DFT results

formula  case  method  remark  result
clean TiN(100) surface  surface Ti atom (bonded to 5 N and H; 0.1 Å below the adsorbate-free surface's top heavy atom; one of 3 alike) beside the adsorbed product of the step SiH3(NSi2H6) → SiH3* + NSi2H6*, coverage 0.86 per nm²  RPBE ΔSCF on r²SCAN+rVV10 geometries  its lab check passed, but had no case like this; the program warned about the relaxation's electronic state; its calibration, in a metal, may not carry over; the product may have lower forms  core-level Ti 2p3/2 binding energy (from the Fermi level, calibrated to one measured line) 454.77 eV
bare anatase TiO2(101)  surface Ti atom (bonded to 5 O, and to N of the adsorbate; 0.6 Å below the adsorbate-free surface's top heavy atom) beside intact adsorbed SiMe3(NMe2), coverage 0.86 per nm²  r²SCAN ΔSCF on r²SCAN+rVV10 geometries  its lab check passed, but had no case like this; its calibration, in a metal, may not carry over; less sure, as electrons probably drifted into a level that the hole pulls down; less sure for a transition metal in a compound  core-level Ti 2p3/2 binding energy (from the vacuum level of the adsorbate-free surface, calibrated to one measured line) 463.34 eV